Simulation summary

According to r2SCAN meta-GGA, an As dangling bond backed by one each of As, Ga and In, with an O atom added, near the interface of Al2O3 on As-terminated In0.5Ga0.5As(001) (depth 0.9 Å in the In0.5Ga0.5As, upper As-terminated (001) face against Al2O3, interface 1) (remark: one site in one model; one charge is only metastable; a lower structure may be missing; the passivant also bonds to other atoms; the passivant doesn't stay bonded at the defect; the defect moves or rebonds away from this site; the same calculation in HSE06 missed its lab check) has a transition level above valence band of In0.5Ga0.5As (-1/-2) of 0.27 eV and a transition level above valence band of In0.5Ga0.5As (-1/-3) of 0.21 eV.
At the HISS level, gallium vacancy in the vicinity of the interface between a pseudomorphic In0.5Ga0.5As layer and InP(001) (depth 8.1 Å in In0.5Ga0.5As from interface 1, 4 As nearest neighbours) (remark: one site in one model; a metastable level in HSE06; the defect moves or rebonds away from this site; a broken-symmetry spin state; the same calculation in HSE06 missed its lab check) shows a transition level above valence band of In0.5Ga0.5As (0/-1) of 0.60 eV.